MACE-MPA-0 (machine-learned potential) gives BaCe₂O₄ in Cmcm a formation energy of -3.2 eV per atom.

DFT-r2SCAN gives Pt2Si in I4/mmm an elastic constant C13 of 186.6 GPa, an elastic constant C33 of 262.2 GPa, an elastic constant C44 of 62.75 GPa, a Poisson's ratio (Hill average) of 0.360, a longitudinal speed of sound in a polycrystal of 4.636 km/s and a transverse speed of sound in a polycrystal of 2.165 km/s.